Simulation summary

- interstitial O near the interface of amorphous HfO2 on amorphous In3GaZn2O8, 2.8 Å into the amorphous HfO2 from interface 1, bonded to 3 Hf + 1 O at charge +2, bonded to 3 Hf at charge -2: TASK (remark: one site in one model; the glass itself may hold the carrier; includes a wider rearrangement of the stack; the defect moves or rebonds away from this site; the same calculation in HSE06 missed its lab check) defect level (0/-2) above E_V of a-In3GaZn2O8 0.24 eV
- O-vacancy defect near the interface of an amorphous Al2O3 film on amorphous In3GaZn2O8, in the amorphous Al2O3, 5.2 Å away from interface 1: DFT (r2SCAN) (remark: one site in one model; one charge is only metastable; a nearby site is lower; a lower state of another sort isn't counted; a lower structure may be missing; the same calculation in HSE06 missed its lab check) defect level (+2/+1) above E_V of a-In3GaZn2O8 2.94 eV, defect level (+2/0) above E_V of a-In3GaZn2O8 2.64 eV